Simulation summary

Formula & System & Functional & Remark & Result \\
\hline
gaseous SnMe3Ph & name: trimethyl(phenyl)tin & PBE0-D3(BJ)//ωB97X-D3(BJ) & not checked against measurements; the ion is at best metastable & electron affinity E(optimized neutral) − E(optimized anion) -0.54 eV; anion VDE 0.72 eV \\
near-interfacial V_O in an amorphous HfO₂/In₃GaZn₂O₈ bilayer, both layers amorphous & 0.7 Å into the amorphous In3GaZn2O8 from interface 2, at a site bonded to 1 Hf + 3 In & HISS & one site in one model; shallow levels aren't counted; a lower structure may be missing & preferred charge state for a Fermi level at the valence band top of amorphous In₃GaZn₂O₈ 2 e; stable defect charge for the Fermi level at the bottom of the conduction band of amorphous In₃GaZn₂O₈ 0.00 e \\
reaction Ru(C2H5)Cp(CO)2* → RuCp(CO)2* + C2H5* on Ru(10-11) & - & r²SCAN+rVV10//rev-vdW-DF2 & the same calculation in rev-vdW-DF2 missed its lab check; further bonds break past the saddle & reaction barrier measured from the adsorbed reactant 0.75 eV; E_TS − E(gas-phase reactant) -3.15 eV \\
a-In–Ga–Zn–O with cation ratio In:Ga:Zn = 3:1:2 & O atom (bonded to 1 In and 2 Ga; 3.69 Å from the defect) at an O vacancy holding two H (charge +2; as one H on metal and a hydroxyl; the missing O was bonded to 1 In, 1 Ga and 2 Zn; nearest metals Zn at 1.7 Å, Ga at 2.0 Å, Zn at 2.1 Å, In at 3.0 Å and Ga at 3.4 Å) & HSE06 on r²SCAN geometries & such values missed their lab check; a learned potential made the glass; includes a lasting rearrangement of the glass & NQCC C_Q for ¹⁷O 5.34 MHz \\
CaTiO₃ in the perovskite structure with 2 Y and 2 Al substituting for Ca and Ti, respectively, per 8 f.u. & one quasi-random cell, stress-free & DFT (LDA) & not checked against measurements; the perovskite cell's tilts and polarity may come from its cation order & energy measured from the phase-separated perovskites 0.75 CaTiO₃ + 0.25 YAlO₃ 36.4 meV per formula unit \\
SiClCH2CHCH2 adsorbed on Ni/Si-terminated NiSi(111) & - & RPBE//rev-vdW-DF2 & the same calculation in rev-vdW-DF2 missed its lab check; the surface itself rearranges & E_f (vs. CH₄(g), SiH₄(g), HCl(g), H₂(g)) 1.56 eV \\
a-In–Ga–Zn–O with cation ratio In:Ga:Zn = 5:1:6 & O atom (neighbours Ga at 1.85 Å (which has 4 O), Zn at 2.03 Å (4 O), In at 2.12 Å (5 O); 3.22 Å from the defect) at an O vacancy (charge 0; the missing O was bonded to 3 In; nearest metals In at 1.3 Å, In at 2.2 Å, In at 3.0 Å, Zn at 3.3 Å and In at 3.3 Å), 1 eV broadening, energy scale calibrated to ZnO's measured peak & r²SCAN with half a core hole & such values missed their lab check; a learned potential made the glass; includes a lasting rearrangement of the glass & O K-edge XANES onset energy at σ = 0.25 Mb 531.68 eV; O K-edge XAS intensity-weighted average energy (IWAE, 528–548 eV) 538.41 eV; O K-edge XAS peak position (1st of 4 peaks) 534.2 eV; position of the 2nd of 4 oxygen K-edge absorption peaks 537.2 eV; E_peak (O K-edge absorption, peak 3 of 4) 539.1 eV; location of the 4th of 4 maxima in the O K-edge absorption cross-section 543.7 eV \\
gas-phase protolysis Ir(MeCp)(cod) + HI → Ir(cod)I + MeCpH & MeCpH: 1-methylcyclopentadiene, cod: 1,5-cyclooctadiene & ωB97X-D3(BJ) & - & r_Ir–I (new bond in product 1) 2.57 Å; Ir-I Mayer BO (bond formed, product 1) 0.88; Ir Hirshfeld charge (first product) 0.19 e; r_H–C (new bond in product 2) 1.11 Å; MBO(H–C) for the new bond in the second product 0.92 \\
α-cristobalite SiO₂(101) surface with 2.4 OSi(CH3)3 and 2.4 OH groups per nm² & surface C atom (bonded to 3 H, and to O of the adsorbate; 0.2 Å below the adsorbate-free surface's top heavy atom) beside reacted O3 (turned into CH3O3 (with CH3 from the slab, on Si)), coverage 0.61 per nm² & PBEsol ΔSCF on r²SCAN+rVV10 geometries & its lab check passed, but had no case like this; one of several forms of this termination; other products may be lower & C 1s core ionization energy (relative to the vacuum level of the surface with no adsorbate, calibrated using one experimental peak) 291.21 eV \\
a-In–Ga–Zn–O with cation ratio In:Ga:Zn = 2:3:1 & Ga atom (bonded to 4 O; 2.88 Å from the defect) at an O vacancy holding one H (charge +1; as H on metal; the missing O was bonded to 1 In and 2 Ga; nearest metals Ga at 1.7 Å, In at 2.0 Å, Ga at 2.8 Å, Ga at 2.9 Å and Ga at 3.3 Å) & DFT-r2SCAN & such values missed their lab check; a learned potential made the glass & gallium-71 quadrupolar coupling C_Q -16.3 MHz; EFG asymmetry parameter η 0.78 \\
wet-etch step in which aqueous OH⁻ breaks the Ge-Si bond of the SiGe cluster model GeHF₂-SiH₃ & 3 further explicit waters, etchant at 1 mol/L, associative path & PBE0-D3(BJ)/SMD//B3LYP-D4 & this method missed its lab check; no saddle was found, so a constrained structure stands in for it & relative free energy of TS2 at 25 °C (Ge-Si cleavage, separated reactants taken as zero) 83.7 kJ/mol \\
reaction Al(CH3CH(CH2)CH3)(N(CH3)2)* → Al(CH3CH(CH2)CH3)* + N(CH3)2* on Al/Sc-terminated Al3Sc(111) & - & r²SCAN+rVV10//rev-vdW-DF2 & this method puts whole depositions too far uphill & reaction energy with each species adsorbed separately 0.32 eV \\
C–Rh pair (neutral atoms, isolated) & lowest electronic state found, relative to the separate atoms & scalar-relativistic MP2 & not checked against measurements & interaction energy at a separation of 0.15 Å 8895.3 eV; interaction energy at a separation of 0.2 Å 5251.0 eV; interaction energy at a separation of 0.25 Å 3321.2 eV; interaction energy at a separation of 0.3 Å 2174.6 eV; interaction energy at a separation of 0.35 Å 1474.4 eV; interaction energy at a separation of 0.4 Å 1035.1 eV \\
the gas-phase dissociative electron attachment e⁻ + SiMeEt → SiEt + CH3⁻ & - & B2GP-PLYP-D3(BJ)//ωB97X-D3(BJ) & not checked against measurements & thermochemical threshold at 0 K 3.12 eV \\
aqueous-phase reaction of HF₂⁻ with SiH(SiH₃)₂-SiH₃ (Si cluster model) that breaks the Si-Si bond & 3 further explicit waters, etchant at 1 mol/L, associative path & ωB97M-V/SMD//B3LYP-D4 & this method missed its lab check & ΔG‡ at 25 °C (maximum rise in G from the reactants or any prior minimum) 108.5 kJ/mol; log10 of the Eyring rate constant per bond (s⁻¹) at 25 °C and 1 M etchant -6.2; log10 k_Eyring (second order, per bond, k in L mol⁻¹ s⁻¹, dilute limit, 25 °C) -6.2 \\
amorphous TiO₂ surface with an OH density of 4.1 nm⁻² & reaction HfCpCl3 → Hf(C5H5)Cl2* + Cl* (HfCpCl3 = trichloro(cyclopentadienyl)hafnium), 1.46 nm² cell, gas at 10 Pa & transition-state theory on r²SCAN+rVV10 & this method missed its lab check on sticking probabilities; one patch of a glass that a learned potential made; the saddle may be that of another motion & lg(A/s⁻¹) for the forward reaction of the adsorbed reactant, T = 250 °C 12.5; log10 k_fwd (k_fwd in s⁻¹, adsorbed reactant) at 250 °C 8.8 \\
amorphous Al₂O₃ surface with an OH density of 7.2 nm⁻² & inhibitor layer of acetylacetone (enol) (bound by Hacac + OH* → C5H7O2* + H2O), 1.11 nm² cell & optB88-vdW//r²SCAN+rVV10 & r2SCAN+rVV10 missed its lab check on layers' densities and losses; one patch of a glass that a learned potential made; the slab has a lower form & reaction energy per added molecule from 0 to 0.9 per nm² -0.74 eV; reaction energy per added molecule from 0.9 to 1.8 per nm² -0.71 eV; reaction energy per added molecule from 1.8 to 2.7 per nm² -0.17 eV; reaction energy per added molecule from 2.7 to 3.6 per nm² -0.04 eV; reaction energy per added molecule from 3.6 to 4.5 per nm² 0.86 eV \\
amorphous HfO₂ surface with an OH density of 6.7 nm⁻² & reaction APTES → Si(OEt)2(C3H8N)* + OEt* (with further changes of bonds; APTES = (3-aminopropyl)triethoxysilane), 1.19 nm² cell & r²SCAN+rVV10 & not checked against measurements; one patch of a glass that a learned potential made; other bonds change too & E(adsorbed products) − E(separated reactants) -2.56 eV \\
COH* dissociation into OH* and C* on Rh(111) with 6.0 preadsorbed O atoms per nm² & 1.01 nm² cell & harmonic transition-state theory on optB88-vdW//rev-vdW-DF2 & the same calculation in rev-vdW-DF2 missed its lab check on clean surfaces' barriers & log10 of the forward rate constant in s⁻¹ at 200 °C -7.6; log10 of the forward rate constant in s⁻¹ at 300 °C -4.1; log10 of the forward rate constant in s⁻¹ at 400 °C -1.6; log10(k_rev/s⁻¹) at 300 °C, per site at unit coverages 6.2 \\
the reaction EtCpH* → (EtCp)* + H* on Al-terminated RuAl(100) & EtCpH: 1-ethylcyclopentadiene & rev-vdW-DF2 & not checked against measurements & reaction energy with each species adsorbed separately -0.05 eV \\
Si–O bond rupture by aqueous OH⁻ attack on borosilicate glass modeled as the Si(OH)₃–OB(OH)₃⁻ cluster & 3 further explicit waters, etchant at 1 mol/L, associative path & ωB97M-V/SMD//B3LYP-D4 & this method missed its lab check; continuum solvation is poor at so high a charge & complexation free energy at 25 °C (reactant complex minus separated reactants) -2.6 kJ/mol; G_rel of the 1st TS (forming Si–O bond, 25 °C, zero at separated reactants) 57.3 kJ/mol; free energy of the adduct intermediate relative to the isolated reactants at 25 °C 35.3 kJ/mol; ΔG(TS2, Si–O cleavage + H transfer) vs. separated reactants at 25 °C 53.5 kJ/mol; relative Gibbs energy of the post-reaction complex (25 °C, separated reactants as zero) 7.7 kJ/mol \\
the gas-phase dissociation Al(MeCp) → Al + MeCp & - & ωB97M-V//ωB97X-D3(BJ) & not checked against measurements & bond dissociation energy D_0 4.01 eV \\
the gas-phase dissociative ionization e⁻ + SiH2(py) → SiH2⁺ + pyridine + 2 e⁻ & py: pyridine & CCSD(T)//ωB97X-D3(BJ) & not checked against measurements & thermochemical threshold at 0 K 10.39 eV \\
gas-phase reaction RuO4 + Si(OH)3(Si(OH)3) → RuO2(OSi(OH)3)2 & second reactant: a molecular model of an oxygen vacancy, which is an Si-Si bond; surface modeled: silica & PW6B95-D3(BJ) on a saddle from the learned potential OrbMol-v2 & not checked against measurements; DFT didn't confirm this saddle & singlet TS electronic energy with respect to the isolated reactants -3.3 kJ/mol \\